r2SCAN+rVV10 with HSE06 band edges run on SiO₂ (100) (P4₁2₁2)/cubic ZrO₂ (110) finished: VBO (film − the substrate) = -0.443 eV, CBO (film − the substrate) = 2.12 eV
r2SCAN+rVV10 with HSE06 band edges run on Pnnm In4Se3(100) on R-3 BiI3(01-12) finished: VBO (film − the substrate) = 1.07 eV, CBO (film − the substrate) = -0.309 eV
r2SCAN+rVV10 with HSE06 band edges run on trigonal CaZn₂P₂ (0001)/cubic BAs (111)B finished: VBO (film − the substrate) = -0.436 eV, CBO (film − the substrate) = -0.693 eV
r2SCAN+rVV10 with HSE06 band edges run on trigonal ZrS₂ (0001)/rhombohedral Y₆WO₁₂ (11-20) finished: VBO (film − the substrate) = -0.128 eV, CBO (film − the substrate) = -2.87 eV